DFT results

Task: estimate the HSE06 result for HgIn4P4Se (R3m).
Answer: conduction-band effective mass 0.07 m_0

Task: estimate the GW (G₀W₀@r2SCAN) result for two-layer pseudowollastonite (calcium metasilicate) (#15).
Answer: calculated E_gap 7.43 eV

Q: What does PBEsol give for L-SbOF (Pnma) (remark: without LO-TO splitting)?
A: The ω_max(Γ) is 594 1/cm.

Task: estimate the MACE-MPA-0+D3(BJ) (machine-learned potential) result for ordered InTe0.25Se0.5S0.25 (#6) (remark: without LO-TO splitting).
Answer: ω_max(Γ) 266 1/cm